{"formula": "the reaction Al(C2H5)2(EtCp)* → Al(C2H5)(EtCp)* + C2H5* on Al-terminated RuAl(100)", "xc": "RPBE//rev-vdW-DF2", "remark": "this method puts whole depositions too far uphill", "reaction energy E_rxn, non-interacting separate adsorbates [eV]": -0.23}
{"formula": "clean Rh(111)", "case": "reaction HfCl4 → HfCl3* + Cl* (dissociative adsorption), 0.99 nm² cell", "xc": "RPBE//r2SCAN+rVV10", "remark": "r2SCAN+rVV10 missed its lab check on barriers; its electronic state is in doubt; r2SCAN+rVV10's magnetism here may be an artefact", "forward reaction barrier from the adsorbed state [eV]": 0.25, "relative energy of the transition state (zero = separated reactants) [eV]": -0.05, "activation energy for the back reaction [eV]": 0.01}
{"formula": "a-Si3N4 with 4.3 NH2/nm² and 4.3 NH/nm²", "case": "reaction N-H* + Ta(NtBu)(NMe2)3 → N-Ta(NHtBu)(NMe2)3* (Ta(NtBu)(NMe2)3 = (tert-butylimido)tris(dimethylamido)tantalum), 1.16 nm² cell, gas at 10 Pa", "xc": "transition-state theory on ωB97M-V//r2SCAN+rVV10", "remark": "r2SCAN+rVV10 missed its lab check on sticking probabilities; crowded by its periodic images; its edge-sharing tetrahedra may be unusually reactive; one patch of a glass that a learned potential made; the product can fall back, so it assumes a further step that takes 1 s; the slab has a lower form; with estimated vibrations", "log10 of the site-normalised net rate (s⁻¹) at 150 °C, parallel reactions not considered": 0.7, "log10 of the site-normalised net rate (s⁻¹) at 250 °C, parallel reactions not considered": -2.7, "log10 of the site-normalised net rate (s⁻¹) at 350 °C, parallel reactions not considered": -5.0, "log10 of the site-normalised net rate (s⁻¹) at 450 °C, parallel reactions not considered": -6.7}
{"formula": "quartz (SiO2)", "sg": "P3_221", "case": "complex formed by an oxygen vacancy and substitutional aluminum on the silicon site, charge 0, spin 1/2, about C1 symmetry, nucleus: O with 1 Si at 1.59 Å and 1 Al at 1.67 Å, 3.9 Å from the atom with the most spin", "xc": "r2SCAN on HSE06 geometries", "remark": "this charge is never the stable one", "¹⁷O nuclear quadrupole coupling e²Qq/h [MHz]": -3.77, "Voronoi spin population of the atom [electrons]": 0.025}
{"formula": "O at the Σ11 [1-10] symmetric tilt grain boundary with (113) boundary plane in fcc Cu", "case": "1.18 solute atoms per nm²", "xc": "PBEsol", "remark": "the same calculation in r2SCAN missed its lab check", "lowest segregation energy E_seg,min with respect to the most stable solute site in bulk Cu (negative if bound) [eV]": -0.74}
{"formula": "cubic Y2O3", "sg": "Ia-3", "case": "oxygen vacancy, charge +2", "xc": "r2SCAN", "average Bader charge of 2 O atoms 3.7 Å from the defect center [e]": -1.46, "Bader charge of one O atom 4.0 Å from the defect center [e]": -1.46, "average Bader charge of 2 O atoms 4.6 Å from the defect center [e]": -1.44}
{"formula": "layered hexagonal (held flat) GaN with In on 8.33% of the cation sites", "case": "stress-free, one quasi-random Ga44In4N48 cell", "xc": "r2SCAN", "remark": "not checked against measurements", "unit-cell parameter a [Å]": 3.334, "lattice parameter c [Å]": 4.791}
{"formula": "the aqueous equilibrium [Fe(NH3)3(H2O)3]²⁺ + NH3 ⇌ [Fe(NH3)4(H2O)2]²⁺ + H2O", "xc": "r2SCAN-D4/SMD//B3LYP-D4 with 12 explicit outer waters", "remark": "the same calculation in ωB97M-V/SMD missed its lab check; the method's mean absolute error on like measurements is 1.9 log units; a species may have a lower form", "log10 of the stability constant at 25 °C": 1.3}